## gadolinium oxyselenide (space group P3̄m1), F replacing O, 8.33% F
PBEsol results
unit-cell edge length a: 3.867 Å
c: 6.814 Å
doped-site bond distance d_avg, averaged over the 4 nearest neighbours: 2.413 Å
atomic volume change ΔΩ/Ω0: 0.835 %

## B1 lead sulphide(110) surface, 6.4 Å film
PBE results
mean nearest-neighbor separation: 2.914 Å
slab thickness d between the centres of the outermost atoms: 3.997 Å
shortest interatomic distance d_min: 2.914 Å

## rutile germanium oxide(100) surface, 9.0 Å film
HSE06 results
electron affinity: 6.1 eV

## NbMoSe₃Te (space group P3m1), neutral Mo self-interstitial, 24-atom cell
rev-vdW-DF2 results
remark: doubtful: the average over energy may be far from the value at the Fermi level itself, and can even change the other way
near-Fermi-level density of states (DOS, window half-width ≈ 0.4 eV): 0.532 states/eV per atom

## BiSbSe₂Te (space group R3m)
PBE+D3 results
electron effective mass: 0.12 m_0

## RuPdSi₂ (space group P2₁)
PBEsol results
unit-cell edge length a: 4.717 Å
lattice parameter b: 4.709 Å
c: 4.727 Å
density: 8.343 g/cc
mean nearest-neighbor separation: 2.451 Å
β angle of the conventional unit cell: 91.74 °

## Y₂Sc₃In₃N₈ (space group Pmm2)
PBE results
unit-cell edge length a: 3.314 Å
lattice parameter b: 4.732 Å
c: 13.18 Å
density: 6.182 g/cc
mean nearest-neighbor separation: 2.305 Å
mean bond length at the In site for 6-fold coordination: 2.364 Å

## FeSi-type ruthenium monosilicide, Ga replacing Si, 1 in 16
LDA results
remark: doubtful: it includes the strain energy of another functional's geometry
ΔE_sub: 0.7 eV

## WMoRu6 (space group P-6m2)
PBE results
near-Fermi-level density of states (DOS, window half-width ≈ 0.4 eV): 0.981 states/eV per atom

## CuTiSn(101̄0) surface (space group P6₃mc), 11.5 Å film
PBE results
mean nearest-neighbor separation: 2.673 Å
slab thickness d between the centres of the outermost atoms: 10.40 Å
shortest interatomic distance d_min: 2.553 Å

## hcp Re (space group P63/mmc), (11-20) surface, 5.5 Å film
PBEsol results
electron work function: 4.2 eV
measured: work function = 5.08 eV (single crystal, (11-20) face, clean surface, field emission)

## Sn₅Ge₃ (space group P4̄3m)
PBEsol results
remark: doubtful
near-Fermi-level density of states (DOS, window half-width ≈ 0.4 eV): 0.096 states/eV per atom